DFT results

NiCuGa6 (Cmmm) by r²SCAN => ΔEf -0.12 eV atom⁻¹
Ir3Si2Sr3 (Pnma, orthorhombic) by r²SCAN => ΔEf -0.65 eV atom⁻¹
O6PuRuSr (P-31c, trigonal) by r2SCAN+U => ΔEf -2.41 eV atom⁻¹
Rb4U5O16Cl2 (P21/c) by r²SCAN => ΔEf -3.04 eV atom⁻¹
La2MgIr3Si4 (P-4m2) by r²SCAN => ΔEf -0.92 eV atom⁻¹
GeSc4Zn3 (R-3m, rhombohedral) by r²SCAN => ΔEf -0.51 eV atom⁻¹
Ba8Mg2Sr (C2/m, monoclinic) by r²SCAN => ΔEf 0.01 eV atom⁻¹
Au2NRhSr6 (P21/c, monoclinic) by r²SCAN => ΔEf -0.52 eV atom⁻¹
AlAuCSc2 (P4/mmm, tetragonal) by r²SCAN => ΔEf -0.67 eV atom⁻¹
AsFrO6Te (P312, trigonal) by r²SCAN => ΔEf -1.38 eV atom⁻¹
PdPt3Si4 (Pm, monoclinic) by r²SCAN => ΔEf -0.65 eV atom⁻¹
Li2U4W4O25 (C2/c) by r²SCAN => ΔEf -2.77 eV atom⁻¹
Bi5PdSr8 (I-4, tetragonal) by r2SCAN+rVV10 => ΔEf -0.99 eV atom⁻¹
GeHf2Ni6 (P-3m1, trigonal) by r²SCAN => ΔEf -0.43 eV atom⁻¹
AgBi3O6 (P21/c) by r²SCAN => ΔEf -0.98 eV atom⁻¹
CsFeO8Se2 (P-3m1, trigonal) by r2SCAN+U => ΔEf -1.20 eV atom⁻¹
Ga2Mg3 (P4/mbm, tetragonal) by r²SCAN => ΔEf -0.12 eV atom⁻¹
CaLaSSe (R3m, rhombohedral) by r2SCAN+rVV10 => ΔEf -2.33 eV atom⁻¹
CaCl9Cs3Pb2 (P-3m1, trigonal) by r2SCAN+rVV10 => ΔEf -2.10 eV atom⁻¹
KO8S2V (R-3, rhombohedral) by r2SCAN+U => ΔEf -1.98 eV atom⁻¹
InMg3Zn (C2/m, monoclinic) by r²SCAN => ΔEf -0.07 eV atom⁻¹
Co4Ni4Pt5 (I4/m) by r²SCAN => ΔEf -0.08 eV atom⁻¹
Cs (Fm-3m, cubic) by r²SCAN => ΔEf 0.00 eV atom⁻¹
Ag2Cl6CsIn (R3, rhombohedral) by r2SCAN+rVV10 => ΔEf -1.31 eV atom⁻¹
CsSb2 (C2/m, monoclinic) by r2SCAN+rVV10 => ΔEf -0.41 eV atom⁻¹
CuGa5Rh6 (Cmmm, orthorhombic) by r²SCAN => ΔEf -0.67 eV atom⁻¹
ZrMo3Fe8 (P3m1) by r²SCAN => ΔEf 0.08 eV atom⁻¹
Ba6Cl2SSe3 (C2/m, monoclinic) by r2SCAN+rVV10 => ΔEf -2.37 eV atom⁻¹
CKN3O2 (P21/c, monoclinic) by r²SCAN => ΔEf -0.32 eV atom⁻¹
In5Sn6 (C2/m, monoclinic) by r²SCAN => ΔEf 0.09 eV atom⁻¹
AuEuSbSr (F-43m, cubic) by r2SCAN+rVV10 => ΔEf -1.05 eV atom⁻¹
Ba3Ga4In (C2/m, monoclinic) by r²SCAN => ΔEf -0.47 eV atom⁻¹